First-principles data

Task: estimate the B2GP-PLYP-D3(BJ)//ωB97X-D3(BJ) result for gaseous CFBrI (name: bromofluoroiodomethyl radical) (remark: not checked against measurements).
Answer: ionization energy without geometry relaxation 8.42 eV, VEA 0.97 eV, adiabatic EA 2.34 eV and anion VDE 3.32 eV

Task: estimate the r²SCAN-D4//ωB97X-D3(BJ) result for gaseous NbF5(NH3) (name: amminepentafluoroniobium) (remark: not checked against measurements).
Answer: ionization energy without geometry relaxation 12.53 eV, IE_ad (cation made up of loosely associated fragments) 10.35 eV, VEA 0.51 eV, adiabatic EA 0.97 eV and anion VDE 1.53 eV

Q: What does ωB97M-V//ωB97X-D3(BJ) give for gaseous CrO2Cl(NH2) (name: amidochlorodioxochromium) (remark: not checked against measurements; the double hybrid and the other functionals disagree)?
A: The ionization energy without geometry relaxation is 10.79 eV and the ionization energy (adiabatic) is 10.33 eV.

Task: estimate the PBE0-D3(BJ)//ωB97X-D3(BJ) result for gaseous CHFBr2 (name: dibromofluoromethane).
Answer: ionization energy without geometry relaxation 10.47 eV

Task: estimate the ωB97M-V//ωB97X-D3(BJ) result for gaseous SnOI (name: iodooxotin) (remark: not checked against measurements).
Answer: ionization energy without geometry relaxation 9.51 eV, adiabatic ionization energy (AIE) including structural rearrangement of the cation 7.59 eV and adiabatic EA 3.29 eV

Q: What does ωB97M-V//ωB97X-D3(BJ) give for gaseous TeCl(NH2) (name: amidochlorotellurium) (remark: not checked against measurements)?
A: The ionization energy without geometry relaxation is 8.61 eV, the ionization energy (adiabatic) is 8.36 eV, the VEA is 0.10 eV and the adiabatic EA is 1.49 eV.

Q: What does CCSD(T)//ωB97X-D3(BJ) give for gaseous IrO3 (name: iridium trioxide) (remark: not checked against measurements; a large triples correction; spin-contaminated)?
A: The ionization energy without geometry relaxation is 10.11 eV.

Task: estimate the CCSD(T)//ωB97X-D3(BJ) result for gaseous SBr (name: sulfur monobromide) (remark: not checked against measurements).
Answer: ionization energy without geometry relaxation 9.43 eV, VEA 2.38 eV, adiabatic EA 2.53 eV and anion VDE 2.59 eV

Task: estimate the PBE0-D3(BJ)//ωB97X-D3(BJ) result for gaseous Rh(chd) (name: (1,3-cyclohexadiene)rhodium) (remark: not checked against measurements).
Answer: ionization energy without geometry relaxation 5.93 eV, ionization energy (adiabatic) 5.76 eV, VEA 0.40 eV, adiabatic EA 0.46 eV and anion VDE 0.47 eV

Q: What does CCSD(T)//ωB97X-D3(BJ) give for gaseous SOBr2 (name: thionyl bromide) (remark: not checked against measurements)?
A: The ionization energy without geometry relaxation is 10.55 eV, the ionization energy (adiabatic) is 10.29 eV, the VEA is 1.08 eV and the adiabatic EA is 2.64 eV.

Task: estimate the ωB97M-V//ωB97X-D3(BJ) result for gaseous Ta(NEtMe) (name: (ethylmethylamido)tantalum) (remark: not checked against measurements; not a one-electron transition, so may not be a spectrum's first strong band).
Answer: ionization energy without geometry relaxation 6.68 eV

Q: What does B2GP-PLYP-D3(BJ)//ωB97X-D3(BJ) give for gaseous Cu(OEt) (name: ethoxocopper) (remark: not checked against measurements)?
A: The ionization energy without geometry relaxation is 8.53 eV, the ionization energy (adiabatic) is 8.33 eV, the VEA is 0.95 eV, the adiabatic EA is 1.03 eV and the anion VDE is 1.15 eV.